Simulation summary

Q: What does r2SCAN+rVV10 give for a (11-1) slab of O32Pb7Ti12Zn (Cm)?
A: The surface energy is 0.9 J/m2.

Q: What does DFT-PBEsol give for a (001) slab of C4MoTa4 (I4/m)?
A: The surface energy is 2.2 J/m2.

Q: What does DFT (r2SCAN) give for a (331) slab of eta-carbide-type OTi3Zn3?
A: The surface energy is 2.0 J/m2.

Task: estimate the DFT (r2SCAN) result for a (100) slab of B2Mo2Ru (Pnnm).
Answer: surface energy 3.2 J/m2